At the DD-PBE0 on HSE06 geometries level, Au on the Al site (Au_{Al}) in aluminium nitride (charge -1, spin 1/2, about C3v symmetry, nucleus: N with 4 Al at 1.91 Å, 3.05 Å from the atom with the most spin) shows an isotropic part of the nitrogen-14 hyperfine tensor of 10.0 MHz, a dipolar hyperfine coupling T of ¹⁴N (A∥ = A_iso + 2T) of 1.96 MHz, a quadrupolar coupling constant CQ for nitrogen-14 of 0.21 MHz and a spin-up minus spin-down electron count in the atom's Voronoi cell of 0.040 electrons.